Simulation summary

argyrodite Cu₈SiSe₆ [#31] by DFT (r2SCAN) => electrons per atom (filled shells, Cu 3d) 9.8, band centre from the valence band top (filled shells, Cu 3d) -2.23 eV, electrons per atom (filled shells, Si 3p) 2.3, electrons per atom (filled shells, Se 4p) 4.8, band centre from the valence band top (filled shells, Se 4p) -4.24 eV